Computed values

formula  system  theory  remark  result
Al vacancy near the interface of pseudomorphic Al0.25Ga0.75N on GaN(0001)  3.5 Å into the Al0.25Ga0.75N from interface 2, the N face, (000-1), of GaN against Al0.25Ga0.75N, at a site bonded to 4 N  TASK  one site in one model; the same calculation in HSE06 missed its lab check  ε(0/-1) − E_VBM, GaN 0.87 eV; ε(-1/-2) − E_VBM, GaN 1.28 eV; ε(-2/-3) − E_VBM, GaN 1.67 eV
a Ga vacancy near the interface of Al2SiO5 on GaN(0001)  6.1 Å into the GaN from interface 1, the Ga face, (0001), of GaN against Al2SiO5, at a site bonded to 4 N  TASK  one site in one model; one charge is only metastable; the defect moves or rebonds away from this site; not converged with the cell's size; the same calculation in HSE06 missed its lab check  ε(+4/+3) − E_VBM, GaN -0.47 eV